Calculated properties

Crystal	Space group	Case	Theory	Cleavage energy E_cl [J m⁻²]
GeI2	P-3m1	two-dimensional structure, 4 layers	rev-vdW-DF2	0.2
indium zirconium iodide In2ZrI6	R-3	two-dimensional structure, 4 layers	rVV10	0.3
CdI2-type CaI2	P-3m1	sheet, 1 layer	r²SCAN+D3(BJ)	0.2
BiYO2I2	P4mm	two-dimensional structure, 3 layers	LDA	0.2
SrHI	P4/nmm	two-dimensional structure, 2 layers	r²SCAN+D3(BJ)-ATM	0.2
YInI6	C2	sheet, 2 layers	r²SCAN+D3(BJ)	0.2
LaH2I	R-3m	two-dimensional structure, 1 layer	HSE06+D3	0.2
2H-VSe2	-	two-dimensional structure, 3 layers	r²SCAN+D3(BJ)-ATM	0.3